HoAu₃ (Pmmn, orthorhombic) by HSEsol => formation energy -0.8 eV/atom